Simulation summary

Pd2 Te1 (space group P4/nmm) by DFT (r2SCAN) → energy above competing phases 69 meV/atom, states at Fermi level 0.53 per eV per atom
Th2SnTe (space group R-3m) by DFT (r2SCAN) → energy above competing phases 15 meV/atom, states at Fermi level 0.76 per eV per atom